crystal & system & method & remark & result \\
\hline
Si(100)-(2×1), with one H on each dimer atom, after adding 2.5 HCl per nm² & one impact of a neutral 25 eV Ar atom, incidence along the surface normal, lateral distance 0.89 Å to the H atom 0.8 Å below the top and 0.40 Å to the Si atom 2.1 Å below the top, slab temperature 0 K & r2SCAN molecular dynamics & one trajectory, not a mean & kinetic energy of the remaining atoms at the end of the simulation (438 fs) 8.71 eV; change in potential energy ΔU at the end of the trajectory, t = 438 fs 9.81 eV; energy transferred to the surrounding solid, modelled by damping, over the full 438 fs trajectory 5.64 eV \\
rearranged form of amorphous Al2O3 with F & one impact of a neutral 5 eV H atom, incident along the normal, on a line that passes 1.32 Å from F 0.7 Å above the top and 1.45 Å from Al 0.5 Å below the top, slab at 0 K & r2SCAN molecular dynamics & one trajectory, not a mean; a learned potential made the glass & kinetic energy of the remaining atoms at the end of the simulation (101 fs) 0.52 eV; change in potential energy ΔU at the end of the trajectory, t = 101 fs 0.43 eV; energy transferred to the surrounding solid, modelled by damping, over the full 101 fs trajectory 0.07 eV \\
bare Cu(111) & one impact of a neutral 25 eV Cl atom, incident along the normal, on a line that passes 0.71 Å from Cu at the top and 1.90 Å from Cu at the top, slab at 0 K & r2SCAN molecular dynamics & an atom too slow to escape was removed all the same; one trajectory, not a mean & kinetic energy of the remaining atoms at the end of the simulation (530 fs) 4.41 eV; change in potential energy ΔU at the end of the trajectory, t = 530 fs 5.50 eV; energy transferred to the surrounding solid, modelled by damping, over the full 530 fs trajectory 12.33 eV \\
surface-fluorinated monoclinic HfO$_{2}$(-111) (F areal density 18.3 nm⁻²) & one impact of a neutral 50 eV Ne atom, incident along the surface normal, aim point 0.1 Å from the topmost Hf, trajectory 0.54 Å from F (1.8 Å above the top) and 0.10 Å from a top Hf, T = 0 K & r2SCAN molecular dynamics & one trajectory, not a mean & kinetic energy of the remaining atoms at the end of the simulation (281 fs) 9.75 eV; change in potential energy ΔU at the end of the trajectory, t = 281 fs 17.02 eV; energy transferred to the surrounding solid, modelled by damping, over the full 281 fs trajectory 9.80 eV \\
free monolayer of h-BN & one impact of a neutral 25 eV F atom, incident along the normal, on a line that passes 0.71 Å from B at the top and 0.73 Å from N at the top, slab at 0 K & r2SCAN molecular dynamics & one trajectory, not a mean & kinetic energy of the remaining atoms at the end of the simulation (449 fs) 7.10 eV; change in potential energy ΔU at the end of the trajectory, t = 449 fs 6.67 eV; energy transferred to the surrounding solid, modelled by damping, over the full 449 fs trajectory 11.37 eV \\
uncovered Ru(0001) substrate & one impact of a neutral 25 eV Cl atom, normal incidence, impact line 0.77 Å from a top Ru atom and 1.30 Å from another Ru atom 2.0 Å below the top, slab at 0 K & r2SCAN molecular dynamics & one trajectory, not a mean & kinetic energy of the remaining atoms at the end of the simulation (156 fs) 5.89 eV; change in potential energy ΔU at the end of the trajectory, t = 156 fs 7.77 eV; energy transferred to the surrounding solid, modelled by damping, over the full 156 fs trajectory 1.20 eV \\
structurally rearranged amorphous Si$_{3}$N$_{4}$ surface bearing NH$_{2}$ and NH groups & one impact of a neutral 50 eV Ar atom, off-normal angle 75°, line of incidence missing H at 0.8 Å below the top by 0.93 Å and N at 1.4 Å below the top by 1.55 Å, substrate at 0 K & r2SCAN molecular dynamics & one trajectory, not a mean; a learned potential made the glass & kinetic energy of the remaining atoms at the end of the simulation (197 fs) 3.64 eV; change in potential energy ΔU at the end of the trajectory, t = 197 fs 3.02 eV; energy transferred to the surrounding solid, modelled by damping, over the full 197 fs trajectory 1.82 eV \\
Mo(110) surface with θ_O = 0.5 ML in threefold hollow sites and (2×1) order & one impact of a neutral 15 eV Ar atom, θ = 0°, impact point 0.1 Å from the topmost atom, O, trajectory 0.10 Å from O sitting 1.1 Å above the top and 1.65 Å from top-level Mo, T = 0 K & r2SCAN molecular dynamics & one trajectory, not a mean & kinetic energy of the remaining atoms at the end of the simulation (314 fs) 3.60 eV; change in potential energy ΔU at the end of the trajectory, t = 314 fs 6.94 eV; energy transferred to the surrounding solid, modelled by damping, over the full 314 fs trajectory 2.76 eV \\
monolayer graphene in vacuum & one impact of a neutral 25 eV Cl atom, normal incidence, impact parameters 1.10 Å and 1.11 Å to two topmost C atoms, T = 0 K & r2SCAN molecular dynamics & one trajectory, not a mean & kinetic energy of the remaining atoms at the end of the simulation (163 fs) 10.98 eV; change in potential energy ΔU at the end of the trajectory, t = 163 fs 10.61 eV; energy transferred to the surrounding solid, modelled by damping, over the full 163 fs trajectory 2.01 eV \\
bare W(100) & one impact of a neutral 25 eV He atom, incident along the normal, on a line that passes 1.45 Å from W at the top and 1.35 Å from W 1.5 Å below the top, slab at 0 K & r2SCAN molecular dynamics & the total energy wasn't well conserved; one trajectory, not a mean & kinetic energy of the remaining atoms at the end of the simulation (409 fs) 5.80 eV; change in potential energy ΔU at the end of the trajectory, t = 409 fs 13.94 eV; energy transferred to the surrounding solid, modelled by damping, over the full 409 fs trajectory 5.81 eV \\